Calculated properties

wurtz-stannite Ag2CdS4Sn by derived from AMSET without the carriers' screening of phonons (r2SCAN's bands fitted to HSE06's, with spin-orbit coupling), and from the phonons' Boltzmann equation (r2SCAN) => maximum n-type thermoelectric figure of merit at 600 K (κ_L scaled from 300 K) 0.453
ordered Mg0.75Zn0.25S in P-43m by derived from AMSET without the carriers' screening of phonons (r2SCAN's bands fitted to HSE06's, with spin-orbit coupling), and from the phonons' Boltzmann equation (r2SCAN) => maximum n-type thermoelectric figure of merit at 600 K (κ_L scaled from 300 K) 0.0199
chalcopyrite magnesium silicon diphosphide by derived from AMSET without the carriers' screening of phonons (r2SCAN's bands fitted to HSE06's, with spin-orbit coupling), and from the phonons' Boltzmann equation (r2SCAN) => maximum n-type thermoelectric figure of merit at 600 K (κ_L scaled from 300 K) 0.0415
BeCdSe2 in Pna21 by derived from AMSET without the carriers' screening of phonons (r2SCAN's bands fitted to HSE06's, with spin-orbit coupling), and from the phonons' Boltzmann equation (r2SCAN+rVV10) => maximum n-type thermoelectric figure of merit at 600 K (κ_L scaled from 300 K) 0.069
wurtzite-derived N3PZn2 by derived from AMSET without the carriers' screening of phonons (r2SCAN's bands fitted to HSE06's, with spin-orbit coupling), and from the phonons' Boltzmann equation (r2SCAN) => maximum n-type thermoelectric figure of merit at 600 K (κ_L scaled from 300 K) 0.0127
ZnAlAsSe in R3m by derived from AMSET without the carriers' screening of phonons (r2SCAN's bands fitted to HSE06's, with spin-orbit coupling), and from the phonons' Boltzmann equation (r2SCAN) => maximum n-type thermoelectric figure of merit at 600 K (κ_L scaled from 300 K) 0.0428
Cd2HgS3 in Cc by derived from AMSET without the carriers' screening of phonons (r2SCAN's bands fitted to HSE06's, with spin-orbit coupling), and from the phonons' Boltzmann equation (r2SCAN+rVV10) => maximum n-type thermoelectric figure of merit at 600 K (κ_L scaled from 300 K) 0.372
Cu2GeS3TeZn in Cm by derived from AMSET without the carriers' screening of phonons (r2SCAN's bands fitted to HSE06's, with spin-orbit coupling), and from the phonons' Boltzmann equation (r2SCAN) => maximum n-type thermoelectric figure of merit at 600 K (κ_L scaled from 300 K) 0.211